compound & space group & functional & electron band mass [m0] \\
\hline
Y3OsO7 & C2221 & r2SCAN & 1.80 \\
Ba3 Np1 O9 U2 & #12 & r2SCAN+U & 33.00 \\
Ni3 S8 Ta2 & #55 & r2SCAN & 0.79 \\
At2 Cs1 & #139 & r2SCAN+rVV10 & 0.51 \\
Li2ZnSiSe4 & I-4 & r2SCAN & 0.72 \\
La1 P6 Si2 & #36 & r2SCAN & 1.20 \\
Ba1 Co1 O5 Pu1 & #15 & r2SCAN+U & 5.40 \\
H1 O5 P1 U1 & #64 & r2SCAN+U & 20.00 \\
F3 O3 V2 & #1 & r2SCAN+U & 2.90 \\
Cl3 K1 Rb1 Tl1 & #11 & r2SCAN+rVV10 & 1.40 \\
Cs5 P1 Te1 & #123 & r2SCAN+rVV10 & 0.38 \\
NH6AsO4 & I-42d & r2SCAN & 0.52 \\
Ag2SnTe2Se & Cmc21 & r2SCAN+rVV10 & 0.07 \\
Ba3 Cl1 In1 Se4 & #140 & r2SCAN+rVV10 & 0.51 \\
KTi2Cl6 & C2/m & r2SCAN+U+rVV10 & 5.40 \\
MnCrI4 & C2/m & r2SCAN+U+rVV10 & 0.90 \\
RbAgH2 & I-42d & r2SCAN & 0.42 \\
R-manganese(IV) oxide & - & r2SCAN+U & 3.10 \\
Ce1 K1 N1 O1 & #160 & r2SCAN & 15.00 \\
Bi4 H2 O1 Sr8 & #139 & r2SCAN+rVV10 & 0.72 \\
RaPb2BrF5 & P4/nmm & r2SCAN & 0.50 \\
Cd1 Cl6 Ho1 Na1 & #163 & r2SCAN+rVV10 & 0.77 \\
Cl9 Cs3 Ru2 & #194 & r2SCAN+rVV10 & 44.00 \\
cobalt(III) phosphate & #63 & r2SCAN+U & 11.00 \\